r2SCAN+rVV10 run on fluorinated α-Al2O3(0001), with 10.2 F per nm², reaction Al(acac)2* + F* + Hacac(g) → Al(acac)3* + HF(g) at a top Al atom (originally bonded to 3 F and 3 O), in a rebuilt form of the surface, 1.37 nm² cell (remark: not checked against measurements; a state may be metastable; crowded by its periodic images; the starting site has a lower form; the surface has many rebuilt forms, and lower ones may exist) finished: reaction energy of the ligand's uptake = 0.17 eV
rev-vdW-DF2//r2SCAN+rVV10 run on amorphous-phase HfO₂, θ(F) = 6.7 nm⁻², reaction Hf* + F* + Sn(acac)2(g) → Hf(acac)* + SnF(acac)(g) at a top Hf atom (originally bonded to 5 F and 1 O), 1.19 nm² cell (remark: not checked against measurements; a state may be metastable; one patch of a glass that a learned potential made; the surface is metastable, as it has a lower form) finished: reaction energy of the ligand's uptake = -0.59 eV
r2SCAN+rVV10 run on α-AlF₃(01-12) at its fivefold-coordinated site, reaction AlI* + F* + HI(g) → AlI2* + HF(g) at a top Al atom (originally bonded to 5 F), 1.92 nm² cell (remark: not checked against measurements; a state may be metastable) finished: reaction energy of the ligand's uptake = 1.25 eV